First-principles data

When Hf2Sn3S2Se8 (P3m1, trigonal) is calculated with LC-ωPBE, the calculated smallest direct gap is 6.283 eV.

We ran revPBE0 on BaScAuTe3 (Cmcm, orthorhombic) (under biaxial strain of -2.4% in the (001) plane, other dimensions fixed) and found that its calculated smallest direct gap is 1.725 eV.

When C10H12N2 (P-1, triclinic) is calculated with HSE06+D3(BJ), the calculated smallest direct gap is 4.075 eV.

We ran hybrid DFT (HSE06) on LuBiO4 (P21/c, monoclinic) (+1% [001] uniaxial strain, lateral dimensions fixed) and found that its calculated smallest direct gap is 2.381 eV.

We ran HISS on ordered Al0.5Ga0.5PTe2Se2 (P1, triclinic) (+1% [100] uniaxial strain, lateral dimensions fixed) and found that its calculated smallest direct gap is 1.782 eV and its hole mass (harmonic mean over directions) is 0.745 m_e.

Experimentally, C (diamond, Fd-3m) has a smallest direct gap of 7.2 eV (298 K). When C (P43212) is calculated with B1WC, the calculated smallest direct gap is 6.810 eV.

We ran DD-RSH-CAM+SOC on C14H10In2Cl4O4 (P-1, triclinic) (fixed C14H10Al2Cl4O4 cell) and found that its calculated smallest direct gap is 5.861 eV.

When CaOF (C2/m, monoclinic) (under biaxial strain of +3.6% in the (001) plane, other dimensions fixed) is calculated with mBEEF, the calculated smallest direct gap is 4.785 eV.